Simulation summary

crystal  symmetry  case  functional  remark  result
a free-standing (110) film of 7 cation layers cut from monoclinic (P21/c) HfO2  -  bare  r2SCAN+rVV10  not checked against measurements  average metal–oxygen bond distance for O bonded to 2 cations on the side with the lower vacuum level 1.98 angstrom; mean net Bader charge of O with 2 nearest-neighbor cations at the face with the lower E$_{vac}$ -1.25 e; average metal–oxygen bond distance for O bonded to 3 cations on the side with the lower vacuum level 2.10 angstrom; mean net Bader charge of O with 3 nearest-neighbor cations at the face with the lower E$_{vac}$ -1.31 e
AlH3(N(CH3)3) adsorbed on Ir(111) precovered with 11.6 F per nm²  -  1.03 nm² cell  rev-vdW-DF2  this method missed its lab check on clean surfaces; it may split as it lands  adsorption energy, with more negative values meaning stronger binding -6.66 eV
wurtzite GaN  -  oxygen interstitial (O$_{i}$), defects of charge -2, no scattering by free electrons or holes, mean over crystal directions  r2SCAN + T-matrix and Boltzmann transport  this method missed its lab check on dopants that give free carriers; the defect's scattering is probably a little low  lattice heat conductivity for 1 × 10¹⁷ defects per cubic centimetre at 300 K 240 W/m-K; phonon thermal conductivity at 300 K and a defect density of 1 × 10¹⁸ cm⁻³ 235 W/m-K; κ$_{L}$ at 300 K with 1 × 10¹⁹ defects/cm³ 196 W/m-K; lattice thermal conductivity (LTC) with 1 × 10^20 defects/cm^3 at T = 300 K 97.1 W/m-K; κ$_{L}$ at 300 K with 1 × 10²¹ defects/cm³ 31.7 W/m-K
amorphous In-Ga-Zn oxide (In:Ga:Zn = 4:1:1)  -  In atom (bonded to 5 O at 2.08 to 2.19 Å), defect-free, quenched sample 4  LAK on r2SCAN geometries  such values missed their lab check, which had only other elements; a learned potential made the glass  quadrupole coupling constant C_Q of ¹¹⁵In 115 MHz
NH2 adsorbed on bare Rh(111)  -  coverage 1.01 per nm², intact  vdW-DF2  -  shortest N(adsorbate)-Rh(surface) bond length 2.12 angstrom
aqueous conversion of [Co(C6H5O2)(H2O)4]⁺ (octahedral, quartet, ligand bound by 1 phenolic O and 1 phenolic OH, protonated at coordinated phenolic O) to [Co(C6H5O2)(H2O)5]⁺ (octahedral, quartet, ligand bound by 1 phenolic O, protonated at phenolic O)  -  balanced by liquid water; ligand, in any protonation state: catecholate  PBE0-D3(BJ)/SMD//B3LYP-D4 with no outer waters  not checked against measurements  ΔG° at 25 °C 3.8 kJ/mol
SiHI$_{3}$* ⟶ SiHI$_{2}$* + I* at the Si-terminated (011) facet of RhSi (MnP structure type, lattice constants b < a < c)  -  -  RPBE//rev-vdW-DF2  no saddle was found on the path; the top lies below the separated reactants or products  E$_{a}$,app along the proposed path (gas-phase reactant as reference) 0.21 eV
amorphous InGaZnO$_{4}$ with a surface OH density of 6.9 nm⁻²  -  surface O atom (bonded to Ga, and to Si of the adsorbate; 0.4 Å below the adsorbate-free surface's top heavy atom; one of 2 alike) beside the adsorbed product of the step O-H* + O-SiHCl2* → (O)2SiHCl* + HCl (earlier: SiHCl3 binds at O-H and loses Cl as HCl), adsorbate coverage of 0.86 per nm²  r2SCAN+rVV10  one small patch, and a learned potential made the glass; the surface is metastable, as it has a lower form; the product may have lower forms  oxygen–gallium bond length 1.83 angstrom; bond length between surface O and adsorbate Si 1.61 angstrom
Rh–Pb pair (neutral atoms, isolated)  -  unrestricted formalism, lowest electronic state obtained  scalar-relativistic r2SCAN  -  S² expectation value at an internuclear distance of 0.9 Å 0.76; S² expectation value at an internuclear distance of 1 Å 3.76; S² expectation value at an internuclear distance of 1.1 Å 3.76; S² expectation value at an internuclear distance of 1.2 Å 3.76; S² expectation value at an internuclear distance of 1.3 Å 3.76; S² expectation value at an internuclear distance of 1.4 Å 0.80
otherwise bare Si(001)-(2×1)  -  reaction Cl* + H* → HCl(g) (recombinative desorption) at the two atoms of one dimer (Si-Cl and Si-H), 2.36 nm² surface cell  RPBE//r2SCAN+rVV10  r2SCAN+rVV10 missed its lab check on barriers; no saddle was found  E$_{act}$ 2.31 eV
the gas-phase dissociation SiMe3(dmae) → SiMe3 + dmae  -  dmae: 2-dimethylaminoethoxo  PBE0-D3(BJ)//ωB97X-D3(BJ)  not checked against measurements  BDE at 0 K 4.66 eV
gas-phase dissociative ionization e⁻ + Al(nPr)Cl → Al(nPr)⁺ + Cl + 2 e⁻  -  -  ωB97M-V//ωB97X-D3(BJ)  not checked against measurements  minimum energy thermochemically required for the reaction at 0 K 10.89 eV
initially bare α-quartz SiO2(0001), closed by siloxane bridges, after replacing 1.4 O per nm² by 2 F each  -  1.44 nm² cell  r2SCAN+rVV10  -  Q$_{Bader}$ (mean) of added F bound to 1 Si -0.87 e; d_F-Si (avg.), added F bound to 1 Si 1.570 angstrom
CoSi$_{2}$  Fm$\bar{3}$m  freestanding nanowire (growth direction [110], diameter 0.46 nm), 5 atoms/cell, cell formula Co$_{2}$Si$_{3}$  PBEsol on rescaled r2SCAN geometries  not checked against measurements  per-atom excess energy E$_{exc}$ vs. bulk (0 K, extra atoms vs. Co metal) 1.561 eV/atom; excess energy normalised by nominal surface area (T = 0 K, extra atoms referred to cobalt metal) 2.30 J m⁻²
amorphous phase of In-Ga-Zn-O with 3:1:2 cation stoichiometry  -  O atom (neighbours Zn at 1.93 Å (which has 5 O), Zn at 1.97 Å (4 O), In at 2.13 Å (5 O), In at 2.17 Å (6 O); 2.39 Å from the defect) at interstitial H (charge 0; as H on metal; nearest metals Zn at 1.7 Å, In at 1.9 Å, In at 2.8 Å, Zn at 2.9 Å and Zn at 3.0 Å)  HSE06 on r2SCAN geometries  a learned potential made the glass; the structure isn't a minimum in HSE06; this form is never the stable one in HSE06  spin-up minus spin-down s-electron count in the atomic PAW sphere 0.004 electrons; n$_{p}$↑ − n$_{p}$↓ within the atomic PAW sphere 0.127 electrons
amorphous In-Ga-Zn oxide (In:Ga:Zn = 5:1:3)  -  O atom (bonded to 4 In; 2.50 Å from the defect) at interstitial H (charge -1; as H on metal; nearest metals In at 2.0 Å, In at 2.1 Å, In at 2.3 Å, Zn at 2.8 Å and Ga at 3.4 Å)  r²SCAN  such values missed their lab check; a learned potential made the glass; usually not the lowest form at this charge  ¹⁷O C_Q -2.23 MHz; η (EFG) 0.85
Mn at the Σ13 (431)[$\bar{1}$11] STGB in fcc Cu  -  one impurity atom per 0.98 nm²  r²SCAN  not checked against measurements  energy change on moving the solute from a substitutional site in bulk Cu to its most stable site on either fracture surface -0.19 eV
monoclinic ZrO$_{2}$  P2$_{1}$/c  palladium interstitial (Pd$_{i}$)  DD-RSH-CAM  -  shortest Pd–O separation, defect charge +4 1.95 angstrom; shortest Pd–O separation, defect charge +2 1.97 angstrom; shortest Pd–O separation, defect charge +1 2.10 angstrom; shortest Pd–O separation, defect charge 0 2.08 angstrom
pseudomorphic Rh/Cu(111)  -  -  r2SCAN+rVV10  this method missed its lab check on wetting  wetting energy per atom for monolayer 1 (relative to unstrained bulk metal, negative if wetting is favorable) 0.38 eV; energy cost per atom of growing monolayer 2 from strain-free bulk metal 0.34 eV; energy cost per atom of growing monolayer 3 from strain-free bulk metal 0.29 eV; difference in surface energy between the 1 ML-covered and clean substrate, film atoms referenced to the bulk metal 1.12 J m⁻²; binding energy per atom of the first monolayer relative to free atoms (positive = bound) 5.40 eV; subsurface burial energy of the first monolayer, per atom (negative if burial is favored) -0.02 eV
Mn-for-Ti substitution at the (011) twin interface in TiSi$_{2}$ with the C54 structure  -  substituting on the most compressed Ti site, one solute atom per 1.13 nm², with a the shortest axis and c the longest  r²SCAN  not checked against measurements  E$_{seg}$ vs. substitutional solute in bulk TiSi$_{2}$ (E$_{seg}$ < 0: segregation favored) 0.03 eV
Pca2₁ Hf$_{0.5}$Zr$_{0.5}$O$_{2}$ with 6.25% Sb on cation sites, compensated by vacancies on 1.56% of O sites  -  at zero stress, single quasirandom Hf$_{15}$Zr$_{15}$Sb$_{2}$O$_{63}$ supercell without domain walls, tensor axes: 1 long axis, 3 along P (P = 0 in fluorite)  r2SCAN+rVV10  not checked against measurements  elastic tensor component C$_{44}$ 89 GPa; elastic tensor component C$_{55}$ 87 GPa; elastic tensor component C$_{66}$ 119 GPa
3-layer stack of α-In2Se3 (fourfold side down) in AbBcA BcCaB CaAbC stacking  -  site order: bottom to top, uppercase = anion  rev-vdW-DF2  not checked against measurements; rough, as the gap is nearly or fully closed  perpendicular separation of neighbouring atomic planes across the gap between layers 1 and 2 from the bottom 2.897 angstrom; perpendicular separation of neighbouring atomic planes across the gap between layers 2 and 3 from the bottom 2.893 angstrom
regular Si-O bond near the interface of SiO2 on the polar faces of 4H-SiC  -  0.1 Å into the amorphous SiO2 from interface 1, the Si face, (0001), of 4H-SiC against SiO2, total charge 0, reaction: Si-O + H2 → Si-H + H-O  RPBE + transition-state theory with a kT/h prefactor  one path at one site in one model; the reactants have a lower arrangement; not checked against measurements  log10 k$_{f}$ (k$_{f}$ in s⁻¹, ZPE-corrected) at 125 °C -0.6; log10 k$_{f}$ (k$_{f}$ in s⁻¹, ZPE-corrected) at 400 °C 5.2
Ni–Ba pair (neutral atoms, isolated)  -  lowest-energy state found, with respect to the isolated atoms  scalar-relativistic ωB97M-V  not checked against measurements  interaction energy ΔE$_{int}$ at 0.7 Å 710.1 eV; interaction energy ΔE$_{int}$ at 0.8 Å 420.9 eV; interaction energy ΔE$_{int}$ at 0.9 Å 249.1 eV; interaction energy ΔE$_{int}$ at 1 Å 148.9 eV; interaction energy ΔE$_{int}$ at 1.1 Å 90.53 eV; interaction energy ΔE$_{int}$ at 1.2 Å 55.73 eV
interstitial H near the interface of amorphous HfO2 on amorphous InGa3Zn2O8  -  6.3 Å into the amorphous InGa3Zn2O8 from interface 1, bonded to 1 O at charge +1, bonded to 1 Ga + 1 Zn at charge -1, Fermi level at the VBM of amorphous InGa3Zn2O8, against H2 molecules  HISS  one site in one model; not checked against measurements  ΔE$_{f}$, charge state -1 4.46 eV
gas-phase dissociation ZnCl2(thf)⁺ → ZnCl(thf) + Cl⁺  -  thf: tetrahydrofuran  ωB97M-V//ωB97X-D3(BJ)  not checked against measurements  E$_{diss}$ at 0 K 7.84 eV
pristine wurtzite ZnO(10$\bar{1}$0)  -  surface Zn atom (bonded to 3 O, and to Cl of the adsorbate; 0.1 Å below the adsorbate-free surface's top heavy atom) beside the adsorbed product of the step MoO2Cl2 → MoO2Cl* + Cl*, adsorbate coverage of 0.75 per nm²  HSE06 ΔSCF on r2SCAN+rVV10 geometries  its lab check passed, but had no case like this; the product may have lower forms  Zn 2p3/2 binding energy shift relative to the substrate peak 0.28 eV
short-circuited W(110)/Hf$_{0.5}$Zr$_{0.5}$O$_{2}$(001)/W(110) capacitor with a polar Pca2_1 film  -  8 cation planes thick, ordered alloy, bcc W strained to fit the film, abrupt single-domain model, polarization counted from cubic fluorite, with 1 O added for each outermost cation at its top interface, polarized toward the top interface  RPBE on r2SCAN+rVV10 geometries  not checked against measurements; includes any change in the interface's reconstruction  energy relative to the stoichiometric interface (O$_{2}$ reference at 0 K, uncorrected) -3.20 eV per O added
polar orthorhombic (Pca21) HfO2 with Y on 6.25% of the cation sites and compensating vacancies on 1.56% of the O sites, with the dopants filling adjacent cation planes in turn, normal to the polar phase's b axis  -  stress-free, Hf30Y2O63 cell  HSE06 on r2SCAN+rVV10 geometries  not checked against measurements  calculated E$_{gap}$ (counting any defect levels) 5.00 eV
bare Mo(110)  -  inhibitor layer of HCOOH (bound by HCOOH → CHO2* + ½ H2), 1.54 nm² cell  rev-vdW-DF2//r2SCAN+rVV10  r2SCAN+rVV10 missed its lab check on layers' densities and losses; the full layer is bonded otherwise than a lone molecule  reaction energy per added molecule from 6.5 to 7.2 per nm² -1.89 eV
SiSiSi(a) → Si$_{2}$(a) + Si(a) on the Ru(10$\bar{1}$5) facet  -  -  optB88-vdW//rev-vdW-DF2  not checked against measurements; an adsorbate's atoms are at most weakly bonded to each other  ΔE$_{r}$ (each adsorbed species calculated separately) -0.22 eV
the aqueous conversion of [Co(C7H6N2)(H2O)5]²⁺ (octahedral, quartet, ligand bound by 1 ring N, protonated at ring N) to [Co(C7H6N2)(H2O)4]²⁺ (trigonal bipyramidal, quartet, ligand bound by 1 ring N, protonated at ring N)  -  balanced by liquid water; ligand, in any protonation state: benzimidazole  LC-ωPBE-D3(BJ)/SMD//B3LYP-D4 with no outer waters  not checked against measurements  ΔG° at 25 °C 11.9 kJ/mol